Calculated properties

Crystal & Symmetry & System & Theory & Remark & Result \\
\hline
gas-phase reaction Zr(NEt2)4 → ZrH(NEt2)3 + EtN=CHMe & - & - & ωB97M-V//PBE0-D3(BJ) & not checked against measurements & reaction enthalpy ΔH$_{r}$ at T = 298 K 160.9 kJ/mol; Δ$_{r}$G (298 K, 1 bar) 104 kJ/mol; Δ$_{r}$G (500 K, 1 bar) 61 kJ/mol; Δ$_{r}$G (700 K, 1 bar) 19 kJ/mol \\
fluorine-passivated β-Ga$_{2}$O$_{3}$(010) with 11.6 fluorine atoms per nm² & - & reaction Ga(NMe2)* + 2 F* → Ga vacancy + GaF2(NMe2)(g) at a top Ga atom (originally bonded to 3 F and 2 O), 1.37 nm² surface cell & rev-vdW-DF2//r2SCAN+rVV10 & not checked against measurements; the surface is metastable, as it has a lower form & ΔE$_{des}$ of the etch product 4.73 eV \\
monoclinic hafnium oxide & - & vacancy–Si defect pair (V$_{O}$–Si$_{Hf}$), charge +2, on the O site with 3 Hf at 2.04 to 2.14 Å and the O site with 4 Hf at 2.14 to 2.25 Å, atom: Hf with 6 O at 2.02 to 2.21 Å, 2.2 Å from the defect & r2SCAN ΔSCF & such values missed their lab check, which had only other elements; the frozen core may make Hf's shifts 10 to 20% too large & Hf 4f XPS chemical shift relative to the defect-free host 0.73 eV; initial-state contribution to the Hf 4f core-level shift relative to the perfect crystal 0.71 eV; final-state term of the Hf 4f CLS (referenced to the defect-free bulk) 0.02 eV \\
gaseous B(SH)2 & - & name: bis(sulfanyl)boron & ωB97M-V without VV10//ωB97X-D3(BJ) & not checked against measurements & orientationally averaged static electronic polarizability 9.05 Å^3 \\
amorphous Si3N4 with 4.3 NH2 and 4.3 NH per nm² & - & reaction [C2H2N3]* + Ru(EtCp)2 → EtCp* + [C2H2N3]Ru(EtCp) (Ru(EtCp)2 = bis(ethylcyclopentadienyl)ruthenium) at a full inhibitor layer of 1,2,4-triazole (bound by triazole + NH2* → C2H2N3* + NH3; 3.4 per nm²), 1.16 nm² cell & rev-vdW-DF2//r2SCAN+rVV10 & not checked against measurements; from a constrained structure, not a true saddle; its edge-sharing tetrahedra may be unusually reactive; one patch of a glass that a learned potential made; the slab has a lower form & transition-state energy relative to the separated reactants 4.07 eV; activation barrier from the adsorbed state 4.87 eV \\
W & Im-3m & in tension along [210], other stresses relaxed & r2SCAN & - & strain energy at 15% tensile strain 316.9 meV atom⁻¹ \\
hexagonal germanium dioxide & - & F-on-O substitution & HSE06 & - & d$_{min}$(F–Ge), q = +1 1.87 Å; Δr(F) from the lattice site, q = +1 0.17 Å; d$_{min}$(F–Ge), q = -1 1.87 Å; Δr(F) from the lattice site, q = -1 1.44 Å \\
Sc-doped polar orthorhombic ZrO$_{2}$ (Pca2₁) with Sc on 6.25% of cation sites and charge-compensating vacancies on 1.56% of O sites & - & ε = +3% (biaxial), (001) film, Zr$_{30}$Sc$_{2}$O$_{63}$ SQS supercell, uniform P reversal along the tetragonal-mediated path & LDA & not checked against measurements; the tetragonal structure is no minimum here, so the path may pass by others & relative energy of the reversed state (initial state = 0, dopants not redistributed) 4.7 meV per formula unit; half the switched polarization along c 43.0 μC/cm² \\
silicon-doped Hf$_{0.5}$Zr$_{0.5}$O$_{2}$ in the polar Pca2_1 phase, Si on 6.25% of cation sites & - & epitaxially strained to the (001) plane of the polar phase at +1% biaxial strain, in its own lowest-energy orientation, single Hf$_{15}$Zr$_{15}$Si$_{2}$O$_{64}$ SQS & r2SCAN+rVV10 & - & O effective coordination number 3.0; mean O bond length 2.079 Å \\
Cu self-diffusion along the Σ13 (320)[001] symmetric tilt grain boundary in fcc Cu & - & - & PBEsol & the same calculation in r2SCAN missed its lab check & V_Cu migration barrier along [001] 0.50 eV; Cu self-interstitial migration energy along [001] 0.54 eV \\
alpha-quartz silica & P3$_{2}$21 & Ga–C defect pair (Ga$_{Si}$–C$_{O}$), charge 0, spin 1/2, about C1 symmetry, nucleus: Si with 4 O at 1.61 to 1.64 Å, 2.91 Å from the atom with the most spin & HSE06 & the isotropic part lacks core polarization & isotropic ²⁹Si hyperfine parameter A$_{iso}$ -15.6 MHz; ²⁹Si dipolar hyperfine coupling T (A∥ = a$_{iso}$ + 2T) -2.34 MHz \\
one Mg adatom on a bare (001)-oriented surface of the tetragonal W$_{2}$N polymorph with the β-Mo$_{2}$N crystal structure & - & - & rev-vdW-DF2 & the surface is metastable, as it has a lower form & closest W separation at the energetically most favourable adsorption site 2.91 Å; height above the topmost atom of the clean surface at the most stable adsorption site 1.74 Å; net Bader charge at the lowest-energy adsorption site 0.98 e; magnitude of the Hirshfeld atomic spin population N↑ − N↓ of the adatom at the minimum-energy site 0.00 μ_B \\
transition state of the gas-phase reaction MoOF4 + C6H5OH → Mo(OC6H5)(OH)F4 & - & singlet path; second reactant: a molecular model of a phenolic hydroxyl; surface modeled: an oxidised carbon mask, or a resist & ωB97X-V & - & absolute value of the imaginary frequency 1386 1/cm; overall charge on the first reactant's atoms by Hirshfeld (stockholder) partitioning -0.06 e \\
chlorinated α-Al2O3(0001), with 5.1 terminal Cl and 5.1 bridging OH per nm² & - & etch step *AlCl + *OH + HF(g) + HF(g) → *AlCl-F + HF(g) + H2O(g) (HF turning OH into H2O, with a second HF as the proton's relay), 1.37 nm² cell & RPBE//r2SCAN+rVV10 & not checked against measurements; the product is barely a minimum & reaction energy from separated reactants to adsorbed products 1.24 eV \\
amorphous InGaZnO4 of low density (5.24 g/cm³) & - & In atom (neighbours O at 2.04, 2.13, 2.14, 2.18 and 2.30 Å; nearest metal Zn at 3.14 Å; 3.21 Å from the defect) at interstitial H (charge +1; as a hydroxyl; nearest metals Zn at 2.5 Å, Zn at 2.6 Å, Zn at 2.6 Å, In at 2.7 Å and In at 3.2 Å) & HSE06 ΔSCF on r2SCAN geometries & not checked against measurements; a learned potential made the glass; includes a lasting rearrangement of the glass; without the cell's charged background, about 0.2 eV higher per unit of positive charge & ΔE$_{B}$(In 3d) with respect to the pristine-film In average -0.11 eV \\
monoclinic HZO & P2$_{1}$ & C-on-Hf substitution, ordered phase of the alloy, optimal growth conditions for incorporation, chemical potentials of -1.89 eV (C) and -9.21 eV (Hf) relative to their elemental references & r2SCAN with HSE06 band edges & an unsure finite-size correction; not checked against measurements & defect formation energy of the -4 charge state for E$_{F}$ at the valence band edge 19.70 eV \\
gas-phase ligand-exchange reaction NbF$_{5}$ + BH$_{3}$ → NbHF$_{4}$ + BH$_{2}$F & - & - & collision-limit rate theory on r2SCAN-D4//ωB97X-D3(BJ) & not checked against measurements; no saddle was found, and the real rate may be far lower & log10 rate constant (upper bound, cm3 molecule-1 s-1, 100 °C, high-P limit) -11.2; log10 rate constant (upper bound, cm3 molecule-1 s-1, 200 °C, high-P limit) -10.5; log10 rate constant (upper bound, cm3 molecule-1 s-1, 300 °C, high-P limit) -10.1; log10 rate constant (upper bound, cm3 molecule-1 s-1, 400 °C, high-P limit) -9.8 \\
face-centred cubic aluminum (111) surface carrying one oxygen adatom per surface cell & - & surface unit cell of area 111 Å² & PBEsol + Boltzmann transport & the same calculation in r2SCAN missed its lab check & surface diffuseness 1 − p (0 = fully specular) 0.623; dρ/d(1/t) per surface in the thick-film limit 5.57 μΩ cm nm; σ$_{diff}$ per defect 14.8 Å²; Δ(ρt) relative to the clean surface, per defect per nm² 1.32 μΩ cm nm \\
Rh(C$_{2}$H$_{5}$)(PF$_{3}$)$_{2}$/Rh(111) & - & - & optB88-vdW//rev-vdW-DF2 & the same calculation in rev-vdW-DF2 missed its lab check; some starts fell apart, so it may be short-lived & reaction energy of formation from solid rhodium and the gases CH$_{4}$, HF, PH$_{3}$ and H$_{2}$ -4.28 eV \\
cubic perovskite BaNbO3 & Pm-3m & r2SCAN structure & PBEsol & - & average Fermi velocity 6.87 ×10⁵ m/s \\
gaseous Ni(CO)2(PH3) & - & name: dicarbonyl(phosphine)nickel & binary-encounter-Bethe (BEB) theory on Hartree-Fock orbitals with an ωB97M-V threshold & not checked against measurements; its ionization threshold is unsure; Hartree-Fock's electronic state may differ from DFT's & Maxwellian electron-impact ionization rate coefficient at T$_{e}$ = 2 eV 3.2e-16 m³/s; Maxwellian electron-impact ionization rate coefficient at T$_{e}$ = 3 eV 2.1e-15 m³/s; Maxwellian electron-impact ionization rate coefficient at T$_{e}$ = 5 eV 1.3e-14 m³/s; Maxwellian electron-impact ionization rate coefficient at T$_{e}$ = 10 eV 7.1e-14 m³/s \\
aluminum nitride & - & O interstitial defect, at the energy minimum of the migration path & r2SCAN & not checked against measurements & lowest principal elastic dipole moment at charge 0 (positive sign: defect expands the lattice) 7.2 eV; intermediate eigenvalue of the elastic dipole tensor in charge state 0 (positive for lattice expansion) 11.7 eV; maximum eigenvalue of the elastic dipole tensor P$_{ij}$ for q = 0 (positive = expansive) 17.2 eV \\
an isolated pair of neutral Li and Te atoms & - & lowest electronic state found, classical scattering by the repulsive part of the potential, by centre-of-mass energy & scalar-relativistic ωB97M-V & not checked against measurements & MTCS at 100 eV 2.27 Å²; MTCS at 300 eV 1.20 Å²; MTCS at 1000 eV 0.502 Å²; MTCS at 3000 eV 0.200 Å² \\
amorphous indium gallium zinc oxide with an atomic ratio of In:Ga:Zn = 3:1:2 & - & O atom (bonded to 2 In, 1 Ga and 1 Zn; to 1 In, 1 Ga and 1 Zn without the defect; 3.27 Å from the defect) at an O vacancy holding one H (charge +1; as H on metal; the missing O was bonded to 3 In; nearest metals In at 2.0 Å, In at 2.3 Å, In at 2.5 Å, Zn at 3.6 Å and In at 3.7 Å) & r2SCAN & such values missed their lab check; a learned potential made the glass & ¹⁷O quadrupolar coupling constant C_Q -3.46 MHz; electric field gradient asymmetry parameter 0.70 \\
amorphous indium gallium zinc oxide with an atomic ratio of In:Ga:Zn = 2:1:2 & - & In atom (with a share of the trapped electrons; neighbours O at 2.16, 2.18, 2.35, 2.46 and 2.47 Å; nearest metal In at 2.81 Å; 4.37 Å from the defect) at interstitial H (charge -1; as a hydroxyl; nearest metals Ga at 2.3 Å, In at 2.4 Å, Zn at 2.7 Å, In at 2.7 Å and Zn at 2.8 Å) & HSE06 on r2SCAN geometries & such values missed their lab check, which had only other elements; a learned potential made the glass; it may ionize in a larger cell; metals trap two of the electrons, and in HSE06 such forms are almost never as stable as charge +1 & ¹¹⁵In NMR quadrupolar coupling parameter C_Q -363 MHz; electric field gradient asymmetry parameter 0.47 \\
cubic BAs & F-43m & Ge on B's site, charge +1 & HSE06 & from a small supercell, whose images affect the defect strongly & interatomic separation r(Ge-As) for the 4 As atoms closest to Ge 2.31 Å; spring constant along the Ge–As axis for each of the 4 nearest As atoms 13.2 eV/Å² \\
single gas-phase pair of neutral Te and Tl atoms & - & different orbitals for different spins, lowest state found & scalar-relativistic LDA & unlike r2SCAN's & N↑ − N↓ at 0.6 Å separation 3 \\
the reaction NH3* → NH2* + H* on Mo(110) precovered with 7.1 NH per nm² & - & 1.12 nm² cell & harmonic transition-state theory on r2SCAN+rVV10//rev-vdW-DF2 & the same calculation in rev-vdW-DF2 missed its lab check on clean surfaces' barriers; the layer has a lower arrangement that the search missed; counts from the reactant's rearranged layer; the search may have missed a lower arrangement of the layer; any barrier to entering the layer is left out & log10 of the reactive sticking probability at 300 °C, assuming no blocking by the layer -1.1 \\
monoclinic ZrO2 & P21/c & interstitial O, charge -1, spin 1/2, about C1 symmetry, nucleus: O with 3 Zr at 2.05 to 2.16 Å, 2.52 Å from the atom with the most spin & HSE06 & this charge is never the stable one & a$_{iso}$(¹⁷O) -8.45 MHz; anisotropic ¹⁷O hyperfine coupling constant b (A∥ = a + 2b) -5.85 MHz; spin-up minus spin-down electron count in the atom's Voronoi cell 0.032 electrons; s-orbital spin population in the atom's PAW sphere 0.001 electrons; local p-channel spin population (PAW-sphere projection) 0.028 electrons \\
orthorhombic hafnium monosilicide & Pnma & (110) slab, outer planes as cut: Si/Si/Hf/Hf at depths of 0.0/0.3/0.7/1.2 Å, axes: 6.9 × 3.8 × 5.2 Å & rev-vdW-DF2 & not checked against measurements & surface formation energy (at mid-range chemical potentials) 2.05 J/m^2; surface formation energy (Si-poor limit) 2.20 J/m^2; surface formation energy (Si-rich limit) 1.89 J/m^2 \\
180° domain wall on the (10-10) plane in wurtzite Al$_{0.917}$Sc$_{0.083}$N & - & IDB*-type inversion domain wall (zigzag), one random occupation of a 216-site cell & r2SCAN on r2SCAN+rVV10 geometries & not checked against measurements & domain-wall energy 204 mJ/m²; average activation energy per unit wall area for moving a flat domain wall by one step 512 mJ/m² \\
initially bare Si(100), with buckled dimers (p(2×2)), then modified (added F: 10.2 per nm²) & - & recoil ejection of SiF2 from the surface, kick along the outward normal to the group SiF2 as a whole, which has 2 Si-Si bonds to the surface and whose Si lies 1.49 Å below the highest atom, 1.18 nm² cell at 0 K, one trajectory after a recoil of 5.413 eV & r2SCAN molecular dynamics & - & potential energy change at 14.33 fs 0.87 eV; potential energy change at 28.68 fs 2.05 eV; potential energy change at 48.59 fs 3.44 eV; potential energy change at 87.82 fs 4.54 eV; potential energy change at 149.93 fs 3.84 eV; potential energy change at 198.97 fs 3.88 eV \\